DFT results

CaNi4In2 [No. 140] / r2SCAN / number of electrons in occupied 3d states per Ni atom: 9.0 / centre of gravity of the occupied Ni 3d states with respect to the Fermi energy: -1.58 eV / number of electrons in occupied 5s states per In atom: 1.3 / centre of gravity of the occupied In 5s states with respect to the Fermi energy: -6.24 eV / number of electrons in occupied 5p states per In atom: 2.6 / centre of gravity of the occupied In 5p states with respect to the Fermi energy: -3.03 eV
FePd6Zn5 [No. 12] / r2SCAN / number of electrons in occupied 3d states per Fe atom: 6.5 / centre of gravity of the occupied Fe 3d states with respect to the Fermi energy: -3.57 eV / number of electrons in occupied 4d states per Pd atom: 9.5 / centre of gravity of the occupied Pd 4d states with respect to the Fermi energy: -3.41 eV / number of electrons in occupied 3d states per Zn atom: 10 / centre of gravity of the occupied Zn 3d states with respect to the Fermi energy: -7.50 eV
VSe2 (vanadium(IV) selenide) [No. 64] / r2SCAN+rVV10 / number of electrons in occupied 3d states per V atom: 3.8 / mean energy of the filled vanadium 3d states measured from the valence band edge: -2.15 eV / number of electrons in occupied 4p states per Se atom: 4.4 / mean energy of the filled selenium 4p states measured from the valence band edge: -3.00 eV
YPd9In2 [No. 123] / r2SCAN / number of electrons in occupied 4d states per Y atom: 2.0 / centre of gravity of the occupied Y 4d states with respect to the Fermi energy: -2.64 eV / number of electrons in occupied 4d states per Pd atom: 9.3 / centre of gravity of the occupied Pd 4d states with respect to the Fermi energy: -2.46 eV / number of electrons in occupied 5s states per In atom: 1.1 / centre of gravity of the occupied In 5s states with respect to the Fermi energy: -5.73 eV
ZrI2Br [Cmcm] / r2SCAN+rVV10 / number of electrons in occupied 4d states per Zr atom: 2.8 / centre of gravity of the occupied Zr 4d states with respect to the Fermi energy: -3.90 eV / number of electrons in occupied 5p states per I atom: 5.2 / centre of gravity of the occupied I 5p states with respect to the Fermi energy: -4.02 eV / number of electrons in occupied 4p states per Br atom: 5.3 / centre of gravity of the occupied Br 4p states with respect to the Fermi energy: -4.92 eV
MoRu2Zn [Fm-3m] / r2SCAN / number of electrons in occupied 4d states per Mo atom: 5.1 / centre of gravity of the occupied Mo 4d states with respect to the Fermi energy: -3.71 eV / number of electrons in occupied 4d states per Ru atom: 7.4 / centre of gravity of the occupied Ru 4d states with respect to the Fermi energy: -2.93 eV / number of electrons in occupied 3d states per Zn atom: 9.9 / centre of gravity of the occupied Zn 3d states with respect to the Fermi energy: -7.40 eV
LaAl3 [Cmcm] / r2SCAN / number of electrons in occupied 5d states per La atom: 2.3 / centre of gravity of the occupied La 5d states with respect to the Fermi energy: -2.12 eV / number of electrons in occupied 4f states per La atom: 0.1 / centre of gravity of the occupied La 4f states with respect to the Fermi energy: -1.70 eV / number of electrons in occupied 3p states per Al atom: 2.1 / centre of gravity of the occupied Al 3p states with respect to the Fermi energy: -3.01 eV
Mg4ZnSe5 [R3m] / r2SCAN+rVV10 / number of electrons in occupied 3d states per Zn atom: 10 / mean energy of the filled zinc 3d states measured from the valence band edge: -5.86 eV / number of electrons in occupied 4p states per Se atom: 5.4 / mean energy of the filled selenium 4p states measured from the valence band edge: -1.68 eV
TlCuPO4 [No. 15] / r2SCAN+U / number of electrons in occupied 3p states per P atom: 1.1 / mean energy of the filled phosphorus 3p states measured from the valence band edge: -5.46 eV / number of electrons in occupied 2p states per O atom: 5.0 / mean energy of the filled oxygen 2p states measured from the valence band edge: -3.33 eV
PbY2Br2 [No. 166] / r2SCAN+rVV10 / number of electrons in occupied 6s states per Pb atom: 1.4 / mean energy of the filled lead 6s states measured from the valence band edge: -8.71 eV / number of electrons in occupied 6p states per Pb atom: 3.3 / mean energy of the filled lead 6p states measured from the valence band edge: -1.63 eV / number of electrons in occupied 4d states per Y atom: 1.8 / mean energy of the filled yttrium 4d states measured from the valence band edge: -2.73 eV
Sc6CrTe2 [No. 189] / r2SCAN / number of electrons in occupied 3d states per Sc atom: 1.9 / centre of gravity of the occupied Sc 3d states with respect to the Fermi energy: -1.41 eV / number of electrons in occupied 3d states per Cr atom: 5.1 / centre of gravity of the occupied Cr 3d states with respect to the Fermi energy: -1.95 eV / number of electrons in occupied 5s states per Te atom: 1.7 / centre of gravity of the occupied Te 5s states with respect to the Fermi energy: -12.88 eV
MnFe6Al3 [P21/m] / r2SCAN / number of electrons in occupied 3d states per Mn atom: 5.8 / centre of gravity of the occupied Mn 3d states with respect to the Fermi energy: -2.27 eV / number of electrons in occupied 3d states per Fe atom: 6.8 / centre of gravity of the occupied Fe 3d states with respect to the Fermi energy: -2.49 eV / number of electrons in occupied 3p states per Al atom: 2.6 / centre of gravity of the occupied Al 3p states with respect to the Fermi energy: -3.93 eV
β-pentalithium aluminate / r2SCAN / number of electrons in occupied 3p states per Al atom: 0.8 / mean energy of the filled aluminum 3p states measured from the valence band edge: -2.29 eV / number of electrons in occupied 2p states per O atom: 5.4 / mean energy of the filled oxygen 2p states measured from the valence band edge: -1.19 eV
Nb2Co3Ge [No. 194] / r2SCAN / number of electrons in occupied 4p states per Ge atom: 3.2 / centre of gravity of the occupied Ge 4p states with respect to the Fermi energy: -4.24 eV
Ti2ZnSn [No. 139] / r2SCAN / number of electrons in occupied 3d states per Ti atom: 3.1 / centre of gravity of the occupied Ti 3d states with respect to the Fermi energy: -1.33 eV / number of electrons in occupied 3d states per Zn atom: 9.9 / centre of gravity of the occupied Zn 3d states with respect to the Fermi energy: -7.47 eV / number of electrons in occupied 5s states per Sn atom: 1.4 / centre of gravity of the occupied Sn 5s states with respect to the Fermi energy: -8.35 eV
CuAu6Zn8 [No. 148] / r2SCAN / number of electrons in occupied 3d states per Cu atom: 9.8 / centre of gravity of the occupied Cu 3d states with respect to the Fermi energy: -2.38 eV / number of electrons in occupied 5d states per Au atom: 9.8 / centre of gravity of the occupied Au 5d states with respect to the Fermi energy: -5.09 eV / number of electrons in occupied 3d states per Zn atom: 10 / centre of gravity of the occupied Zn 3d states with respect to the Fermi energy: -7.46 eV
RbBa2V2F11 [No. 139] / r2SCAN+U / number of electrons in occupied 4p states per Rb atom: 6.0 / mean energy of the filled rubidium 4p states measured from the valence band edge: -9.88 eV / number of electrons in occupied 5p states per Ba atom: 6.0 / mean energy of the filled barium 5p states measured from the valence band edge: -11.89 eV / number of electrons in occupied 3d states per V atom: 2.9 / mean energy of the filled vanadium 3d states measured from the valence band edge: -2.38 eV
Y10Ga3Te3 [No. 189] / r2SCAN / number of electrons in occupied 5s states per Te atom: 1.6 / centre of gravity of the occupied Te 5s states with respect to the Fermi energy: -12.86 eV / number of electrons in occupied 5p states per Te atom: 4.3 / centre of gravity of the occupied Te 5p states with respect to the Fermi energy: -4.67 eV
YBiO4 [No. 15] / r2SCAN / number of electrons in occupied 4d states per Y atom: 1.1 / mean energy of the filled yttrium 4d states measured from the valence band edge: -2.40 eV / number of electrons in occupied 6s states per Bi atom: 1.0 / mean energy of the filled bismuth 6s states measured from the valence band edge: -8.56 eV / number of electrons in occupied 6p states per Bi atom: 1.1 / mean energy of the filled bismuth 6p states measured from the valence band edge: -3.85 eV
NaAc2PaSe6 [No. 146] / r2SCAN+rVV10 / number of electrons in occupied 6d states per Ac atom: 1.7 / number of electrons in occupied 5f states per Ac atom: 0.4 / mean energy of the filled actinium 5f states measured from the valence band edge: -2.24 eV / number of electrons in occupied 6d states per Pa atom: 2.7 / number of electrons in occupied 5f states per Pa atom: 1.7 / mean energy of the filled protactinium 5f states measured from the valence band edge: -0.69 eV
ScNbCo2Sb2 [No. 31] / r2SCAN / number of electrons in occupied 5s states per Sb atom: 1.5 / mean energy of the filled antimony 5s states measured from the valence band edge: -10.08 eV / number of electrons in occupied 5p states per Sb atom: 3.7 / mean energy of the filled antimony 5p states measured from the valence band edge: -3.54 eV
C11H9Br3Cu2N2O2 [No. 2] / r2SCAN+rVV10 / number of electrons in occupied 2p states per C atom: 2.7 / mean energy of the filled carbon 2p states measured from the valence band edge: -5.34 eV / number of electrons in occupied 2p states per O atom: 4.7 / mean energy of the filled oxygen 2p states measured from the valence band edge: -4.25 eV / number of electrons in occupied 4p states per Br atom: 5.5 / mean energy of the filled bromine 4p states measured from the valence band edge: -1.75 eV
Ho3Al5O12 garnet / r2SCAN / number of electrons in occupied 5d states per Ho atom: 1.2 / mean energy of the filled holmium 5d states measured from the valence band edge: -2.43 eV / number of electrons in occupied 3p states per Al atom: 0.7 / mean energy of the filled aluminum 3p states measured from the valence band edge: -3.15 eV / number of electrons in occupied 2p states per O atom: 5.1 / mean energy of the filled oxygen 2p states measured from the valence band edge: -1.93 eV
VAuAl [No. 129] / r2SCAN / number of electrons in occupied 3d states per V atom: 4.0 / centre of gravity of the occupied V 3d states with respect to the Fermi energy: -1.42 eV / number of electrons in occupied 5d states per Au atom: 9.6 / centre of gravity of the occupied Au 5d states with respect to the Fermi energy: -5.26 eV / number of electrons in occupied 3p states per Al atom: 2.4 / centre of gravity of the occupied Al 3p states with respect to the Fermi energy: -3.83 eV